compound	space group	theory	result
Sn2Rh	Fm-3m, #225	PET-OMAD-S (machine-learned potential)	Voigt–Reuss–Hill shear modulus 31.56 GPa; Hill Young's modulus E_H 85.75 GPa; elastic stiffness coefficient c11 150.9 GPa; elastic stiffness coefficient c12 76.06 GPa; elastic stiffness coefficient c44 28.17 GPa; isotropic Poisson ratio (VRH) 0.358
PbSn3S4	Cmmm	GGA-PBEsol	Voigt–Reuss–Hill shear modulus 33.35 GPa; Hill Young's modulus E_H 84.60 GPa; isotropic Poisson ratio (VRH) 0.268; aggregate compressional wave velocity V_P 4.209 km/s; S-wave velocity of the polycrystalline material 2.368 km/s; θ_D from the mean sound velocity 271.4 K
InTl3K2Br6	C2, #5	GGA-PBEsol	Voigt–Reuss–Hill shear modulus 7.32 GPa; Hill Young's modulus E_H 19.47 GPa; maximum phonon frequency at Γ (simulation cell) 122.6 cm⁻¹; mixing enthalpy with respect to Immm KTl2Br3 and Immm KIn2Br3 0.088 meV atom⁻¹; isotropic Poisson ratio (VRH) 0.329; aggregate compressional wave velocity V_P 2.383 km/s
TlK2RbBr4	P2/m, #10	GGA-PBEsol	Voigt–Reuss–Hill shear modulus 7.59 GPa; Hill Young's modulus E_H 19.71 GPa; isotropic Poisson ratio (VRH) 0.298; aggregate compressional wave velocity V_P 2.591 km/s; S-wave velocity of the polycrystalline material 1.391 km/s
Mg2CdZnS4	R3m	GGA-PBEsol	Voigt–Reuss–Hill shear modulus 44.45 GPa; Hill Young's modulus E_H 113.4 GPa; elastic stiffness coefficient c11 140.5 GPa; elastic stiffness coefficient c12 59.10 GPa; elastic stiffness coefficient c13 51.89 GPa
ZrRu2Ge	P4/mmm	GAM	Voigt–Reuss–Hill shear modulus 117.7 GPa; Hill Young's modulus E_H 294.6 GPa; elastic stiffness coefficient c11 331.8 GPa; elastic stiffness coefficient c12 118.4 GPa; elastic stiffness coefficient c13 139.0 GPa; elastic stiffness coefficient c33 320.1 GPa
CaAs3	C2/m, #12	PET-MAD-S 1.6 (machine-learned potential)	Voigt–Reuss–Hill shear modulus 18.41 GPa; Hill Young's modulus E_H 48.38 GPa; isotropic Poisson ratio (VRH) 0.314; aggregate compressional wave velocity V_P 3.794 km/s; S-wave velocity of the polycrystalline material 1.977 km/s; θ_D from the mean sound velocity 230.5 K
Pt4NiAu	P4/mmm	EAM (force field)	Voigt–Reuss–Hill shear modulus 47.28 GPa; Hill Young's modulus E_H 132.2 GPa; elastic stiffness coefficient c11 337.1 GPa; elastic stiffness coefficient c12 182.7 GPa; elastic stiffness coefficient c13 194.6 GPa; elastic stiffness coefficient c33 211.4 GPa
PbSn6Si3	R3m, #160	PET-OMAD-S (machine-learned potential)	Voigt–Reuss–Hill shear modulus 17.03 GPa; Hill Young's modulus E_H 45.39 GPa; elastic stiffness coefficient c11 68.18 GPa; elastic stiffness coefficient c12 31.96 GPa; elastic stiffness coefficient c13 30.77 GPa; elastic stiffness coefficient c33 85.08 GPa
Ga2KCsS4	I422, #97	PET-OMAD-S (machine-learned potential)	Voigt–Reuss–Hill shear modulus 14.98 GPa; Hill Young's modulus E_H 38.03 GPa; maximum phonon frequency at Γ (simulation cell) 366.3 cm⁻¹; mixing enthalpy with respect to I4/mcm KGaS2 and I4/mcm CsGaS2 8.181 meV atom⁻¹; isotropic Poisson ratio (VRH) 0.270; aggregate compressional wave velocity V_P 3.606 km/s
Rh4LaMg	F-43m, #216	PET-OMAD-S (machine-learned potential)	Voigt–Reuss–Hill shear modulus 39.05 GPa; Hill Young's modulus E_H 107.8 GPa; elastic stiffness coefficient c11 189.0 GPa; elastic stiffness coefficient c12 130.7 GPa; elastic stiffness coefficient c44 47.49 GPa; isotropic Poisson ratio (VRH) 0.380
Mo2B3	Imm2, #44	PET-OMat-S (machine-learned potential)	Voigt–Reuss–Hill shear modulus 205.8 GPa; Hill Young's modulus E_H 501.7 GPa; isotropic Poisson ratio (VRH) 0.219; aggregate compressional wave velocity V_P 8.647 km/s; S-wave velocity of the polycrystalline material 5.189 km/s; θ_D from the mean sound velocity 800.1 K